Formula; Symmetry; Theory; Result
Sr3Mg4Be2N6; C2/m; r²SCAN; "volumetric mass density 3.93 g cm⁻³; energy relative to competing phases 163 meV per atom; atomisation energy per atom 4.06 eV atom⁻¹"
Li2Nd2Si3; Cmcm; r²SCAN; atomic volume 19.9 Å³/atom
Zn2GaPN4; I-4; HSE06; calculated E_gap 3.88 eV
SrNb6O16; Cm; r²SCAN; magnetic moment 0.00 Bohr magnetons per atom
LiBaN; P4_2/mmc; r²SCAN; bulk modulus B 48 GPa
AgMg11Ni12O24; Cm; r2SCAN+U; atomic volume 9.3 Å³/atom
Pd9As8; Fm-3m; r2SCAN+rVV10; "volumetric mass density 7.88 g cm⁻³; atomisation energy per atom 4.04 eV atom⁻¹; N(EF) 0.368 per eV per atom"
RhHfTe; P4/nmm; r²SCAN; magnetic moment 0.00 Bohr magnetons per atom